## B1 HfN, compare: structure
LDA against the same structure relaxed again results
total energy in the local density approximation minus that of the lower structure in the attempt's report: 16 meV atom⁻¹

## PtTe (P63/mmc), compare: structure
LDA against the same structure relaxed again results
total energy in the local density approximation minus that of the lower structure in the attempt's report: 140 meV atom⁻¹